First-principles data

With r2SCAN, we obtain for LiMgTi2NbC2O3 [R3m, no. 160] (spin-orbit: if heavy) a ρ(300 K) for 8 nm × 8 nm wire (r2SCAN, SOC-corrected where applicable) of 36.9 uOhm cm.